palladium selenite (PdSeO$_{3}$) (No. 11), (001) biaxial strain, ε$_{∥}$ = -2.4%, ε$_{⊥}$ = 0 by DFT-HSE06 → theoretical lowest direct bandgap 3.062 eV